Simulation summary

A substrate-free layer, 0.23 nm thick, parallel to the (0001) plane of titanium in P63/mmc, hexagonal (1-atomic-layer slab) was studied in r²SCAN (remark: magnetic here, unlike the bulk, perhaps spuriously), where its largest atomic magnetic moment equals 1.49 μB and its net sum of the atomic magnetic moments (per 1-atom cell) equals 1.49 μB.